Calculations on delafossite palladium cobalt oxide (R-3m) with r2SCAN+rVV10, for the best-conducting or the mean polarisation yield an energy of the first plasmon for the polarisation of highest conductivity or averaged over polarisations of 8.77 eV.
Calculations on ZrSiS (P4/nmm) (wavelength: 827, thickness: 10) with r2SCAN, for the best-conducting or the mean polarisation (remark: above a zero of ε1 at 1.09 eV that is too damped to count) yield an energy of the first plasmon for the polarisation of highest conductivity or averaged over polarisations of 19.93 eV.